compound	space group	system	method	remark	result
hexagonal plutonium(III) hydride	P63/mmc	carbon-for-hydrogen substitution (C_H) (9-fold site), dopant: C, 16.7%	PBEsol+SOC	not the ground state	density of states within about 0.4 eV of the Fermi energy 1.017 states/eV per atom; net spin magnetisation per cell 7.718 Bohr magnetons; maximum site-projected spin moment 3.889 Bohr magnetons; maximum magnitude of the site-projected orbital moment 2.314 Bohr magnetons
orthorhombic AlNbRu3Ti	Amm2	(010) surface, slab thickness = 4.3 Å	rMS-RPBEl	-	theoretical band gap 0.00 eV
monoclinic AgBiNi3Sn2	Cm	(010) surface, slab thickness = 10.4 Å	r²SCAN+rVV10	-	density of states within about 0.2 eV of the Fermi energy 0.625 states/eV per atom
trigonal Rh3SbZn2	P-3m1	(11-20) surface, slab thickness = 4.3 Å	r²SCAN	-	E_vac − EF 4.67 eV
cubic P4Pa3	I-43d	-	r²SCAN-L	-	density of states within about 0.4 eV of the Fermi energy 1.494 states/eV per atom
tetragonal Ga2Se2Te	I41md	-	HSE	-	theoretical widest DOS gap near the Fermi level EF 2.622 eV; theoretical energy separation between the highest filled and lowest empty states 2.622 eV
monoclinic AlAuLa4Zn2	C2/m	-	r²SCAN	-	formation energy -0.47 eV per atom
IrMgSc2	-	(110)-oriented film, roughly 9 angstroms thick, using the ordered phase's crystallographic axes, outermost iridium atoms replaced by ruthenium	HSE	doubtful	density of states within about 0.2 eV of the Fermi energy 0.706 states/eV per atom